## Sc₅Co₂In₂Ga (space group P4/mbm)
r2SCAN + SOC results
orbital moment per Co atom (M ∥ c): 0.021 Bohr magnetons
cobalt orbital moment m_orb for S ∥ a: 0.031 Bohr magnetons